DFT results

Calculations on CaAgZnAl (F-43m) with r²SCAN yield a plasma frequency of 5.84 eV, an rms band velocity at the Fermi level of 8.88 ×10⁵ m/s and a ρλ of 13.5 ×10⁻¹⁶ Ω m².